Calculations on a surface Al atom (bonded to 3 O, and to N of the adsorbate; 0.5 Å above the adsorbate-free surface's top heavy atom) beside the adsorbed product of the step SiMe3(NMe2) → SiMe3* + NMe2* on pristine α-Al₂O₃(0001) (θ = 0.73 nm⁻²) with r2SCAN ΔSCF on r2SCAN+rVV10 geometries (remark: its lab check passed, but had no case like this; its calibration, in a metal, may not carry over; the product may have lower forms) yield a core-level Al 2p3/2 binding energy (from the vacuum level of the adsorbate-free surface, calibrated to one measured line) of 77.10 eV.